r2SCAN+U predicts that alpha-ferrous sulfate has a largest atomic moment of 3.46 μB, a magnetisation of 0.00 T and a lead of parallel spins over the best other order of -6 meV per magnetic atom. When it is measured, the ordered moment is 4.1 μB (orthorhombic, for Fe, 4.2 K). r2SCAN+U gives FeInF6 (R-3) a largest atomic moment of 4.11 μB, a magnetisation of 0.00 T and a lead of parallel spins over the best other order of -4 meV per magnetic atom. r²SCAN predicts that La4Au2O (I4/mmm) has a largest atomic moment of 0.02 μB, a magnetisation of 0.01 T and a size of the spin polarisation at Fermi level of 8 %. HSE gives NiVO₄ (nickel vanadium oxide) (Cmcm) a largest atomic moment of 0.85 μB, a magnetisation of 0.18 T and a lead of parallel spins over the best other order of 1 meV per magnetic atom.